Calculated properties

PBEsol run on uraninite (uranium dioxide), Cl-for-O substitution, sublattice concentration 1/16 (remark: doubtful) finished: DOS within ~0.4 eV of E_F = 1.526 states/eV per atom, spin polarization near the Fermi level = 86.69 %
v2-sregTM run on Al₆Cu₃Sr₂(10-10) (P-62m), thickness t = 13.4 Å finished: DOS within ~0.2 eV of E_F = 0.366 states/eV per atom
MS0 run on Ir₂MgO₆ (P4₂/mnm), neutral vacancy on the Mg sublattice, 36-atom supercell, elemental reference states (remark: doubtful: it includes the strain energy of another functional's geometry) finished: formation enthalpy = 7.27 eV
optB86b-vdW run on Al2O3 (C2/c), (010) surface, 5.7 Å film finished: calculated lowest direct bandgap = 3.391 eV [experimental value: bulk Al2O3 (sapphire, R-3c): band gap = 9.0 eV (300 K)]
PET-MAD-S 1.6 (machine-learned potential) run on HgCu₂GeSTe₃ (Cm) finished: lowest q = 0 optical phonon frequency ν_opt (minus sign if imaginary) = 32.11 cm⁻¹
PET-OMAD-S (machine-learned potential) run on W₄BaO₁₂ (Im-3m), Mo-for-W substitution, sublattice concentration 1/8 finished: ΔE_sub = 0.71 eV
PBEsol run on Sr₄BaO₅ (C2/m) finished: transverse acoustic velocity v_T in polycrystalline form = 3.141 km/s, Debye temperature from elastic constants = 399.5 K
PBEsol run on Ga₄Co₄Fe₄Nb₃Ta (P-43m) finished: mixing enthalpy with respect to F-43m NbFeCoGa and F-43m TaFeCoGa = -0.069 meV per atom
r2SCAN+SOC run on MgGaNO (Pca21), (100) surface, 14.0 Å film finished: calculated band-gap energy = 2.12 eV
optB86b-vdW run on Al₅Ga₂P₇ (Imm2) finished: calculated largest spacing between adjacent energy levels near the Fermi level = 1.504 eV, calculated E_gap (HOMO-LUMO) = 1.504 eV
LAK run on TiHfSb (P4/nmm), neutral vacancy on the Hf sublattice, 24-atom supercell, elemental reference states (remark: doubtful: it includes the strain energy of another functional's geometry) finished: formation enthalpy = 1.47 eV
optB86b-vdW run on HfTaVC2 (R3m) finished: DOS within ~0.4 eV of E_F = 0.449 states/eV per atom